First-principles data

| Compound | Space group | System | Method | Result |
|---|---|---|---|---|
| InScO3 | #148 | - | G0W0 with spin-orbit coupling | calculated band-gap energy 5.32 eV |
| YSnI | P4/nmm | - | r2SCAN | second-largest principal plasma energy ħω_p as a fraction of the largest 1; flat-surface solar absorptance 60 %; light transmittance τv of a layer of thickness 200 nm under daylight illumination 0.00 %; quasi-static Q_LSPR (−ε1/ε2) at 555 nm 0.00; reflectance at 555 nm 35 %; reflectance contrast between polarisations at 555 nm 5 points |
| ScMgAl2 | P4/mmm | - | r2SCAN+rVV10, harmonic | r2SCAN-calculated lowest optical vibrational frequency at Γ (minus sign for imaginary modes) 208 cm⁻¹; max. phonon frequency at q = 0 (r2SCAN, without NAC) 319 cm⁻¹; lowest r2SCAN phonon frequency at zone-boundary points q = G/2 (negative if imaginary) 100 cm⁻¹; largest imaginary phonon frequency (r2SCAN, given as negative, 0 if none) 0 cm⁻¹; maximum phonon frequency (r2SCAN) 340 cm⁻¹; mean vibrational frequency from the r²SCAN functional 231 cm⁻¹ |
| Ta3C2 | #164 | - | r2SCAN | net magnetization 0.00 μB/atom |
| Ga8AuMg2 | #123 | (111) slab | r2SCAN | work function 4.22 eV |
| SiSeS | #88 | temperature: 300 | Boltzmann equation in r2SCAN | average lattice thermal conductivity at 300 K (r2SCAN) 0.93 W/mK; lattice contribution to the thermal conductivity along the least conducting axis at 300 K, calculated by solving the BTE with the r²SCAN functional 0.42 W/mK; highest-to-lowest directional ratio of lattice thermal conductivity κl at 300 K obtained by solving the BTE with r2SCAN force constants 2.82; mean relative phonon linewidth at 300 K (BTE, r2SCAN) 1.90 %; r2SCAN BTE coherent share of κ_lat at 300 K 15.00 % |
| AgScO2 | Pna21 | (100) surface | r2SCAN | E_surf 0.93 J m-2 |
| MgCo2O4 | Fd-3m | temperature: 300, mass of: Co, mass: 27.0 | Boltzmann equation in r2SCAN, with Co's mass set to 27 | relative coherence contribution to the lattice thermal conductivity at 300 K (BTE, r2SCAN, one element's mass changed) 2.18 %; 4-phonon to total scattering rate ratio τ_4ph⁻¹/τ_tot⁻¹ for heat-carrying modes with one element's mass rescaled (phonon BTE, r2SCAN, 300 K) 2.0 %; mean free path Λ50 at which the normalized cumulative κ_lat reaches 0.5 (r²SCAN BTE, one element's mass modified, T = 300 K) 137.2 nm; BTE-calculated LTC along the a axis at 300 K using r2SCAN with one element assigned a different mass 60.72 W/mK; r2SCAN lattice thermal conductivity κ_lat in the b direction at 300 K from the Boltzmann transport equation with one element's mass altered 60.72 W/mK; κL along c at 300 K (r2SCAN BTE, mass of one atomic species changed) 60.72 W/mK |
| ZnRu4Si3 | #166 | - | r2SCAN | shear modulus μ 119 GPa; Young's modulus 310 GPa |
| TaON | #12 | - | Boltzmann equation in r2SCAN | r2SCAN BTE coherent share of κ_lat at 300 K 4.31 %; highest-to-lowest directional ratio of lattice thermal conductivity κl at 300 K obtained by solving the BTE with r2SCAN force constants 1.84; lattice contribution to the thermal conductivity along the least conducting axis at 300 K, calculated by solving the BTE with the r²SCAN functional 6.68 W/mK; mean relative phonon linewidth at 300 K (BTE, r2SCAN) 1.92 %; average lattice thermal conductivity at 300 K from the Boltzmann transport equation with r2SCAN 8.63 W/mK |
| TaCuAg2Te4 | #111 | - | HSE06 | calculated band-gap energy 1.83 eV |
| NaCu3TiSe4 | Cm | - | r2SCAN's bands fitted to HSE06's (with spin-orbit coupling) | energy gap Eg of the band structure used, at the HSE06+SOC level 1.95 eV |
| Ni2Li2H3 | #65 | - | r2SCAN | site magnetic moment (max.) 0.38 Bohr magnetons; saturation magnetisation μ_0M_s 0.00 T; absolute DOS spin polarization at EF 0.00 %; energy of the lowest non-ferromagnetic order relative to the ferromagnetic state -9.3 meV per magnetic atom |
| CdHgTl2Li2S4 | #115 | - | r2SCAN | E_f -0.74 eV per atom |
| NiLaGe3 | #107 | - | r2SCAN | line resistivity at 8 nm linewidth and 300 K (square cross-section, r2SCAN) 24.6 micro-ohm cm |
| Ga2Te5 | #87 | temperature: 300 | derived from AMSET without the carriers' screening of phonons (r2SCAN's bands fitted to HSE06's, with spin-orbit coupling), and from the phonons' Boltzmann equation (r2SCAN+rVV10) | maximum n-type thermoelectric figure of merit at 600 K (κL scaled from 300 K) 0.81 |